crystal & space group & system & method & remark & energy of substitution [eV] \\
\hline
FeHf5Sb2 & C2/c, monoclinic & molybdenum incorporated on the iron sublattice, site fraction 1/4 & r2SCAN+rVV10 & doubtful: it includes the strain energy of another functional's geometry & 0.37 \\
chalcopyrite P2SnZn & I-42d, tetragonal & platinum incorporated on the tin sublattice, site fraction 1/10 & DFT-HSE06 & doubtful: it includes the strain energy of another functional's geometry & 1.62 \\
As4Pa3 & I-43d, cubic & bismuth incorporated on the arsenic sublattice, site fraction 1/16 & PET-MAD-S 1.6 (machine-learned potential) & - & 2.01 \\
BiO4Sc & Cmmm, orthorhombic & yttrium incorporated on the scandium sublattice, site fraction 1/4 & DFT-r2SCAN & - & 0.06 \\
ordered HgSe0.5Te0.5 & P3m1, trigonal & phosphorus incorporated on the tellurium sublattice (site 1 of 3), site fraction 1/9 & PET-OMAD-S+D3(BJ) (machine-learned potential) & - & 0.64 \\
Cu2RbS4V & Ama2, orthorhombic & potassium incorporated on the rubidium sublattice, site fraction 1/4 & DFT-HSE06 & - & 0.14 \\
CuO & I4/m, tetragonal & silver incorporated on the copper sublattice, site fraction 1/16 & DFT-HSE06 & - & 0.72 \\
Pt7Sc3Si4 & P-1, triclinic & niobium incorporated on the scandium sublattice (16-fold site), site fraction 1/6 & DFT-r2SCAN & - & 2.13 \\
ordered In0.875Al0.125P0.5As0.5 & Cm, monoclinic & selenium incorporated on the phosphorus sublattice (site 2 of 4), site fraction 1/12 & MACE-MPA-0 (machine-learned potential) & - & -0.35 \\
NiCu2Al3 & P4/mmm & Co substituting for Cu, 1 in 8 & r2SCAN+rVV10 & - & -0.82 \\
Cu3Au-type Pd3Sn & - & molybdenum incorporated on the tin sublattice, site fraction 1/8 & PET-OMat-S (machine-learned potential) & - & 2.08 \\
Sc4Hf3ZrN8 & R-3m & C substituting for N (next to 2 Hf, 3 Sc and 1 Zr), 1 in 16 & SevenNet-0 (machine-learned potential) & - & 1.86 \\
Ca2RuNiGe2 & P-4m2 & Co substituting for Ru, 1 in 4 & DFT-PBEsol & - & 0.16 \\
CoGa3Sc & Pm-3m, cubic & silicon incorporated on the gallium sublattice (14-fold site), site fraction 1/18 & r2SCAN+SOC & - & 0.15 \\
Ni3Si & Pm-3m & Mn substituting for Si, 1 in 8 & DFT-r2SCAN & - & 1.34 \\
La3NTe3 & C2/m, monoclinic & carbon incorporated on the nitrogen sublattice, site fraction 1/4 & DFT-PBEsol & - & 3.85 \\
Au2NiSc3 & P4/mmm, tetragonal & platinum incorporated on the gold sublattice, site fraction 1/8 & r2SCAN+SOC & - & -0.82 \\
6H-BaFeO3 & P63/mmc & Cd substituting for Fe (site 2 of 2), 1 in 6 & optB88-vdW & doubtful: it includes the strain energy of another functional's geometry & 2.89 \\
CoTi2 & Fd-3m, cubic & niobium incorporated on the titanium sublattice (6-fold site), site fraction 1/16 & SevenNet-0 (machine-learned potential) & - & 0.67 \\
MgPbSn2Te4 & P2/m & Bi substituting for Pb, 1 in 4 & MACE-MPA-0 (machine-learned potential) & - & 0.43 \\
Co7Ge6Zr4 & Im-3m, cubic & calcium incorporated on the zirconium sublattice, site fraction 1/8 & PET-OMAD-S (machine-learned potential) & - & 1.40 \\
InSiTe3 & P-31m, trigonal & molybdenum incorporated on the tellurium sublattice, site fraction 1/18 & DFT (LDA) & doubtful: it includes the strain energy of another functional's geometry & 3.32 \\
ordered Ba0.5Ca0.5As & P-6m2, hexagonal & germanium incorporated on the arsenic sublattice, site fraction 1/16 & DFT-r2SCAN & - & 1.72 \\
gamma-CuTi-type AgTi & - & manganese incorporated on the titanium sublattice, site fraction 1/16 & DFT-PBEsol & - & 1.00 \\